Calculated properties

rev-vdW-DF2 gives the surface reaction Sc(C2H5)Cl2_ads → Sc(C2H4)Cl2_ads + H_ads on Al3Sc(111), Al/Sc termination (remark: this method puts whole depositions too far uphill) a reaction energy E_rxn, non-interacting separate adsorbates of 0.16 eV. r2SCAN+rVV10 predicts that a free-standing (0001) film of 8 cation layers cut from α (corundum, R-3c) Al2O3 (indexed on a 4.8 × 4.8 × 13.0 Å cell, with 1 HCl taken up on each face per 20 Å² cell) (remark: not checked against measurements) has a mean effective coordination number CN_eff for cation plane 1 from the top surface and its counterpart from the bottom surface of 4.8, a mean effective coordination number CN_eff for cation plane 2 from the top surface and its counterpart from the bottom surface of 5.8, a mean effective coordination number CN_eff for cation plane 3 from the top surface and its counterpart from the bottom surface of 5.8 and a mean effective coordination number CN_eff for cation plane 4 from the top surface and its counterpart from the bottom surface of 5.8. rev-vdW-DF2 gives the ZrSi2(021) slab with one Ta atom substituted at the Zr site 4.3 Å below its Si-terminated surface (axes c < a < b) (remark: this method missed its lab check on pure metals) a Ta-for-Zr substitution energy vs. solid tantalum and zirconium of 1.08 eV and an impurity segregation energy, E(this site) − E(same site type 4.6 Å deep) of -0.02 eV. DFT-HSE06 predicts that interstitial aluminum (Al_i) in dysprosium sesquioxide (Dy2O3) (Ia-3, No. 206) (each chemical potential set to the energy per atom of the pure element) (remark: a lower state may be missing; the guest's 4f shell is frozen; not checked against measurements) has a defect formation energy at mid-gap of -0.66 eV, a stable charge state q at midgap E_F of 3 e, a formation energy E_f of the defect with charge +3 for a Fermi level at the top of the valence band of -8.87 eV, a formation energy E_f of the defect with charge +2 for a Fermi level at the top of the valence band of -4.69 eV, a formation energy E_f of the defect with charge +1 for a Fermi level at the top of the valence band of -0.20 eV and a formation energy E_f of the defect with charge 0 for a Fermi level at the top of the valence band of 4.60 eV. scalar-relativistic MP2 predicts that an isolated pair of neutral K and V atoms (lowest electronic state found, relative to the separate atoms) (remark: not checked against measurements) has an energy relative to the separated atoms at R = 0.6 Å of 529.7 eV, an energy relative to the separated atoms at R = 0.7 Å of 314.8 eV, an energy relative to the separated atoms at R = 0.8 Å of 185.1 eV, an energy relative to the separated atoms at R = 0.9 Å of 116.2 eV, an energy relative to the separated atoms at R = 1 Å of 78.59 eV and an energy relative to the separated atoms at R = 1.1 Å of 52.00 eV. B2GP-PLYP-D3(BJ)//ωB97X-D3(BJ) gives the GeCl2Br + Br⁻ channel of DEA to gaseous GeCl2Br2 (remark: not checked against measurements) a thermodynamic threshold energy at 0 K of -0.09 eV. r2SCAN+rVV10 gives an Al adatom on Ta(110) a d(ad–Ta), shortest, most stable site of 2.62 Å, an adsorption height at the most stable site, measured from the clean surface's topmost atom of 1.88 Å, a Bader charge at the most stable site of 0.15 e and an abs(m_s) of the adatom from Hirshfeld partitioning, lowest-energy adsorption site of 0.00 μB. HISS predicts that a vacancy of O in beta-Ga2O3 (C2/m) (on the O site with 3 Ga neighbours at a mean 1.87 Å, net spin 1 μB at charge +1 and 0 μB at charge 0, in a metastable form at charge +1) (remark: one charge is never the lowest (negative U); such barriers missed their lab check, and real ones can be far lower) has a nonradiative electron capture barrier in the Marcus approximation, charge state +1 before capture of 0.23 eV. DFT-PBEsol predicts that wurtzite ZnO with Mg on 66.7% of the cation sites ((0001) film at -2% biaxial strain, one quasi-random Mg32Zn16O48 cell) (remark: not checked against measurements) has a κ_⊥ (static, perpendicular to c, fixed strain) of 6.52 and a static dielectric tensor component ε_33 at fixed strain of 7.37. r2SCAN on r2SCAN+rVV10 geometries gives a Cl atom (in Cl3Hf; bonded to Hf; Cl-Hf 2.34 Å) of the adsorbed product of the step O-H* + HfCl4 → O-HfCl3* + HCl on hydroxylated anatase TiO2(001), with 4.7 terminal OH per nm² (coverage 0.78 per nm²) (remark: the real surface's full reconstruction is left out; the product may have lower forms) a Bader atomic charge q(Cl) in the electronic ground state of -0.61 e, a Bader atomic charge q(Cl) in the core-hole final state, hole charge counted of 0.11 e and a gain in QTAIM electron population of the adsorbate due to the core hole (exaggerates the charge transfer) of 0.16. RPBE predicts that interstitial H at the coincidence interface of RuAl(110) with Si-terminated 3C-SiC(111) (solute coverage 1 atom per 1.64 nm², 13:20 coincidence cell, 16.1° rotation, SiC strained 0.8% and -1.3%) (remark: the same calculation in r2SCAN missed its lab check; an idealized interface, with no sites tried inside the SiC; includes a transfer of charge that parted faces wouldn't have) has a Rice-Wang change in cleavage work per impurity atom (negative when embrittling), impurity left on the SiC side of the cleaved interface of -1.22 eV. PBEsol ΔSCF on r2SCAN+rVV10 geometries predicts that a C atom (bonded to H, N and C; one of 2 alike) of intact adsorbed pyridine on bare Al(111) slab (θ = 0.91 nm⁻²) (remark: not checked against measurements) has a core-level C 1s binding-energy shift (relative to C bonded to H, N and C in gaseous pyridine, after adding the adsorbate-free surface's work function) of -1.94 eV. rev-vdW-DF2 predicts that (CH3)3CNH* on the Mo/N-terminated β-Mo2N(001) surface has a d_min(H–Mo), adsorbate H to surface Mo of 2.16 Å, a d_min(N–Mo), adsorbate N to surface Mo of 2.22 Å, a maximum C-C bond length within the adsorbate of 1.54 Å and an adsorbate C–N bond length of 1.50 Å. RPBE//ωB97M-V gives the gas-phase reaction SiCl3OH → SiCl2O + HCl (remark: the same calculation in ωB97M-V missed its lab check on main-group barriers; the saddle lies below the separated products) an enthalpy barrier at 298 K for one step of 217.9 kJ mol⁻¹. r2SCAN+rVV10 gives the reaction NH2* + OctSH → C8H17S* + NH3 (OctSH = 1-octanethiol) on NH2/NH-terminated amorphous Si3N4 (4.3 NH2/nm², 4.3 NH/nm²) (2.33 nm² of surface per supercell) (remark: its edge-sharing tetrahedra may be unusually reactive; one patch of a glass that a learned potential made; the slab has a lower form) a length of the new Si-S bond in the product of 2.16 Å. ωB97M-V/C-PCM//B3LYP-D4 gives the HF + Si(NH2)3(CH2SiH3) reaction yielding SiH3(CH3) + SiF(NH2)3 in water (non-ionized species at 1 mol·L⁻¹ in pure water, solvent not modeled explicitly) (remark: checked against only a few measurements) a G(products) − G(reactants) at 25 °C of -149.8 kJ mol⁻¹. r2SCAN-D4/SMD//B3LYP-D4 gives Si(CH3)(OH)2–OSi(OH)3 + H3PO4 (aqueous Si–O cleavage, low-k organosilicate cluster model) (3 extra explicit H2O, [etchant] = 1 M, associative pathway) (remark: this method missed its lab check) a ΔG‡(25 °C, largest rise from reactants or any earlier minimum) of 75.1 kJ mol⁻¹ and a log10(k_Eyring/s⁻¹) per bond at 25 °C with 1 mol/L etchant of -0.4. transition-state theory with Eckart tunneling on CCSD(T)//ωB97X-D3(BJ) gives the gas-phase ligand-exchange reaction ZnCl2 + Si2H6 → ZnHCl + SiH3SiH2Cl (remark: not checked against measurements; its basis overbinds saddles with such heavy atoms, so the barrier is probably too low) a log10 of the bimolecular rate constant in cm³/(molecule·s) at 100 °C (high-pressure limit) of -26.6, a log10 of the bimolecular rate constant in cm³/(molecule·s) at 200 °C (high-pressure limit) of -23.8, a log10 of the bimolecular rate constant in cm³/(molecule·s) at 300 °C (high-pressure limit) of -21.9 and a log10 of the bimolecular rate constant in cm³/(molecule·s) at 400 °C (high-pressure limit) of -20.6. PBE0-D3(BJ) gives gaseous Ti(C5Me5)I3 a μ of 6.03 D, an E(HOMO) of -6.78 eV, a calculated frontier orbital energy gap of 3.99 eV, a zero point energy of 593.8 kJ mol⁻¹, a S°_298 of 607 J/(mol K) and a harmonic frequency of the strongest IR band of 3046 1/cm. rev-vdW-DF2//r2SCAN+rVV10 gives TMA adsorbed on F-terminated Si(111) with one F per outermost Si atom (adsorbed without dissociation, 0.87/nm²) (remark: not checked against measurements; an idealized termination; counts from the monomer, though the vapour can be largely dimers) an E_ad (negative values indicate attraction to the surface) of -0.33 eV. PBE0-D3(BJ)//ωB97X-D3(BJ) gives gaseous SiCl3(NMe2) (name: trichloro(dimethylamino)silane) (remark: not checked against measurements) an ionization energy without geometry relaxation of 9.01 eV, an IP_ad of 8.41 eV, an AEA of 0.30 eV and an anion vertical electron detachment energy (VEDE) of 2.42 eV. DFT-HSE06 predicts that oxygen vacancy near the HfSiO4/Si(001) interface (Si(001)/a-HfSiO4, lower interface (#2), 5.7 Å into the HfSiO4, bonded to 2 Si) (remark: one site in one model) has a M_tot (spin) for charge state 0 of 0.00 μB and a minimum silicon–silicon separation across the vacancy in the 0 charge state of 2.39 Å. DFT-HSE06 gives interstitial hydrogen in amorphous indium gallium oxide (In:Ga = 1:5) (mean across sites, E_F at CBM, reservoir ½H2) (remark: a learned potential made the glass; not checked against measurements; some of its traps are shallow in r2SCAN, and may ionise in a larger cell) a charged-state formation energy (q = -1) of 0.52 eV. LC-ωPBE-D3(BJ)/SMD//B3LYP-D4 predicts that the H2O + Si(SiH3)(OSiH3)3 reaction yielding SiH3(OH) + Si(OH)(SiH3)(OSiH3)2 in water (non-ionized species at 1 mol·L⁻¹ in pure water, solvent not modeled explicitly) (remark: checked against only a few measurements) has a G(products) − G(reactants) at 25 °C of 11.7 kJ mol⁻¹. DFT-PBEsol predicts that wurtzite Al0.75Sc0.25N with Mg on 8.33% of the cation sites and Ti on 8.33% of the cation sites (stress-free, one quasi-random Al28Sc12Ti4Mg4N48 cell) has a longitudinal sound velocity v_33^D of 8.25 km s⁻¹. DFT-PBEsol predicts that Al randomly substituted for Rh in elemental rhodium (Rh) (Fm-3m, No. 225) (2.9 defects per 100 lattice sites) has a ρ of 12.4 g/cc and a (V − V_perfect)/V_perfect at equal number of lattice sites (uncertainty ≥ 0.5 pp) of 0.0 %. r2SCAN+rVV10 gives O3(ads) on TiN(111) with oxygen termination (1 ML, next nitrogen sites) and an H:O ratio of 1:3 in the terminating layer, H being bound to O (adsorbed without dissociation, 1.08/nm²) (remark: an idealized termination; at best metastable, as a reacted form is lower in r2SCAN+rVV10; a bond of the surface opens) a Bader charge on the adsorbate (net, positive for electron loss) of -1.13 e and a ΔWF on adsorption of 1.02 eV. optB88-vdW//rev-vdW-DF2 predicts that CH2N adsorbed on the Ru(10-15) surface (remark: the same calculation in rev-vdW-DF2 missed its lab check) has a ΔE_f (vs. CH4(g), NH3(g), H2(g)) of 0.45 eV. B2GP-PLYP-D3(BJ)//ωB97X-D3(BJ) predicts that the gas-phase dissociative electron attachment e⁻ + tBuCOOH → (CH3)2CC(O)OH⁻ + CH3 (parent molecule: pivalic acid) (remark: not checked against measurements) has a thermodynamic threshold energy at 0 K of 1.91 eV. r2SCAN (VASP) predicts that CsCl-type RuGa (remark: not checked against measurements) has a resistivity–mean free path product, constant-λ approximation of 5.82 ×10⁻¹⁶ Ω m². rev-vdW-DF2 predicts that pseudomorphic iridium on platinum (111) (remark: the same calculation in r2SCAN+rVV10 missed its lab check on wetting) has a formation energy per atom of monolayer 1 relative to the unstrained bulk metal (negative = wetting) of 0.56 eV, a differential formation energy per atom of monolayer 2 (reference: unstrained bulk metal) of -0.08 eV, a differential formation energy per atom of monolayer 3 (reference: unstrained bulk metal) of 0.00 eV, a change in surface energy on adding the first monolayer, relative to the bulk metal of 1.33 J/m2, a cohesive energy per atom of the first monolayer on the substrate, including film–substrate bonding, vs. free atoms (positive = bound) of 7.15 eV and an energy of the substrate-capped first monolayer relative to the uncapped overlayer, per film atom of -0.40 eV. rev-vdW-DF2 gives the reaction Al(CH3CH(CH2)CH3)3* → Al(CH3CH(CH2)CH3)2* + CH3CH(CH2)CH3* on Al-terminated θ-CuAl2(001) precovered with 15.9 Al per nm² (slab area 1.83 × 10⁻¹⁴ cm² per cell) (remark: this method missed its lab check on clean surfaces' barriers; the surface itself rearranges; no saddle was found on the path) an apparent activation energy along the proposed path, relative to the reactant in the gas phase of -1.36 eV.